| Compound | Space group | System | Functional | Remark | Result |
|---|---|---|---|---|---|
| AcAsS | P21/m | - | r²SCAN+rVV10 | - | magnetic moment per atom 0.0 μB per atom |
| La4Ge3 | I-43d | - | r²SCAN+rVV10 | - | average vacancy-set energy 2.56 eV |
| Ru5Rh7 | P3m1 | (0001) surface | RPBE | - | DFT-RPBE adsorption energy E_ads of O 0.62 eV; DFT-RPBE adsorption energy E_ads of N -0.05 eV; nitrogen adsorption energy minus oxygen adsorption energy calculated with the RPBE functional -0.67 eV |
| Ta6PdPo | Cmcm | - | DFT (r2SCAN) | - | bulk modulus B 129 GPa |
| Lu2Ti2O5Se2 | I4/mmm | - | hybrid DFT (HSE06) | - | theoretical smallest valence-to-conduction band separation at the same k-point 1.22 eV |
| Hf3WC4 | R-3m | (10-14) surface | DFT (r2SCAN) | - | workfunction 3.8 eV |
| GaAlTe2 | R3m | - | r²SCAN+rVV10 | - | bulk modulus B 26 GPa |
| Zr3Co4Si4 | Immm | - | DFT-LDA | - | average vacancy-set energy 2.25 eV |
| MgMn6Sn4Si2 | P6/mmm | elements: metals | DFT (r2SCAN) | - | lowest antisite pair formation energy 0.91 eV |
| KBa3CaTa3N8 | P21/c | - | a learned potential, on a structure that the potential relaxed and DFT didn't | - | equilibrium volume V0 from ML force field relaxation only (no DFT relaxation) 18.74 Å3/atom; MLIP formation energy (MLIP-relaxed structure, no DFT relaxation) -1.094 eV/atom; energy relative to competing phases from a machine-learning potential, on a geometry optimized with the potential but not with DFT 64 meV/atom |
| Y2CoSi | P6_3/mmc | - | DFT (r2SCAN) | - | modulus of rigidity (G) 23 GPa; Young modulus 61 GPa |
| CsNb5W4Si18N36 | P-6 | - | DFT (r2SCAN) | - | DOS at EF 0.13 per eV per atom |
| TaMo2Ga2B4 | P42/mmc | neutral Ga vacancy | DFT (r2SCAN) | - | change in net spin moment caused by a single vacancy 0.00 μB |
| Cs2MnSe2 | Ibam | - | r²SCAN+rVV10 | - | formation enthalpy -1.3 eV/atom |
| Ta3Re4Al | I4/mmm | (001) surface | DFT (PBEsol) | - | surface energy 3.4 J m⁻² |
| Ta9Zn2 | P-1 | (001) surface | DFT (r2SCAN) | on (001), next to Zn | r2SCAN dissociative adsorption energy of H2O (adjacent fragments) -0.84 eV |